Calculated properties

Task: estimate the r²SCAN+U result for Cr3Ti3Nb2O16 (P1).
Answer: nearest-neighbour Cr–O distance 1.84 Å, nearest-neighbour Nb–O distance 1.88 Å and nearest-neighbour Ti–O distance 1.89 Å

Q: What does r²SCAN give for Na2BaPa2O7 (I4/mmm)?
A: The bulk modulus K is 89 GPa.

Task: estimate the r²SCAN result for Pt3V2S8 (Pbam).
Answer: calculated minimum direct band gap 0.63 eV and calculated band-gap energy (incl. SOC) 0.29 eV

Q: What does r²SCAN+rVV10 shifted to the HSE06 gap give for C8H12N2O6 (P2_1)?
A: The E_onset (direct absorption, α = 1/μm) is 5.97 eV, the calculated absorption onset energy minus bandgap is 0.08 eV, the E_onset (direct absorption, α = 10/μm) is 6.30 eV, the linear absorption coefficient (direct transitions, 589 nm) is 0.00 per μm and the photovoltaic efficiency limit of a 0.5 μm film from direct optical transitions is 0.0 %.

Q: What does r²SCAN give for CsSbClF3 (I-42m)?
A: The single-crystal elastic constant C11 is 32.3 GPa, the single-crystal elastic constant C12 is 5.3 GPa, the single-crystal elastic constant C13 is 11.1 GPa, the single-crystal elastic constant C33 is 21.6 GPa, the single-crystal elastic constant C44 is 7.3 GPa and the single-crystal elastic constant C66 is 6.3 GPa.

Task: estimate the r²SCAN result for WNiIr2 (I4/mmm).
Answer: ε″ (interband, 0.5 eV) 91, ε″ (interband, 0.75 eV) 59, ε″ (interband, 1 eV) 38, ε″ (interband, 1.25 eV) 33, ε″ (interband, 1.5 eV) 26 and ε″ (interband, 2 eV) 28

Q: What does r²SCAN+rVV10 give for Y4GaTe2Se (P2/m)?
A: The ħω_p (intraband, unscreened) is 3.30 eV, the lowest principal unscreened plasma frequency is 3.00 eV, the energy of the lowest plasmon mode is 15.49 eV, the αs (opaque sample) is 60 %, the daylight transmittance of a 10 nm film is 50 % and the hyperbolic bandwidth is 0.00 eV.

Q: What does r²SCAN give for Sc4Rh2Au (R-3m)?
A: The calculated VBM–CBM gap is 0.00 eV.

Task: estimate the r²SCAN result for MnIr3 (I4/mmm).
Answer: principal component of the electric field gradient at the manganese site -0.80 ×10²¹ V/m², electric field gradient asymmetry η at the manganese nucleus 0.00, unsigned quadrupole coupling constant (QCC) of Mn 6.37 MHz and frequency of the uppermost Mn NQR line 1.91 MHz

Q: What does r²SCAN+rVV10 give for C15H15N5O4 (P-1)?
A: The mean atoms-in-molecules (AIM) charge on C is 0.27 e, the mean atoms-in-molecules (AIM) charge on H is 0.10 e, the mean atoms-in-molecules (AIM) charge on O is -0.83 e and the mean atoms-in-molecules (AIM) charge on N is -0.44 e.

Q: What does r²SCAN+U give for RaV2F6 (P-31m)?
A: The E_hull is 29 meV per atom, the mass density is 4.82 g cm⁻³ and the formation energy with SOC is -3.345 eV atom⁻¹.

Q: What does r²SCAN give for Bi2WO6 (Pca2_1)?
A: The energy separation between the two highest valence bands is 0.00 eV.